DFT results

According to PET-MAD, in a cluster expansion on structures that the potential relaxed and DFT didn't, ordered Ge0.5Si0.5S2 (space group I-4) (pair: Ge Si) has a disordering temperature T_dis (MLIP-CE) of 100 K, a temperature at which the structure becomes fully disordered in a cluster expansion trained on machine-learning potential energies of 100 K, an anti-site defect concentration at T = 1000 K (MLIP-trained CE) of 50 % and an energy of ordering from the cluster expansion of a machine-learned force field of 2 meV/atom.